Compound	Symmetry	Theory	Result
Ba4CePd3O12	C2/m	r2SCAN shifted to the HSE06 gap	refractive index at long wavelengths 2.34; electronic permittivity 5.48; refractive index at 589 nm 2.46; birefringence at long wavelengths 0.147; birefringence at 589 nm 0.172; Abbe number 14
C$_{8}$H$_{8}$N$_{2}$O	P$\bar{1}$	r2SCAN+rVV10	mean electron mass 2.50 electron masses